Simulation summary

r2SCAN+rVV10 gives MgPdZn2 (space group Fm-3m) a Wulff-averaged surface energy of 1.25 J/m2, a Wulff shape flatness of 1, an elongation of the Wulff polyhedron of 1, a sphericity (Wulff construction) of 0.98 and a formation energy of a 5-nanometer particle of -0.224 eV per atom.